Q: What does DFT (r2SCAN) give for GdFe₂H₆ [F4̄3m]?
A: The net magnetic moment μ is 0.4 μB/atom.